DFT results

crystal  system  functional  remark  E<sub>vac</sub> − E<sub>CBM</sub> [eV]
Mo1 S1 Se1  2D form  DFT-PBEsol  doubtful  3.63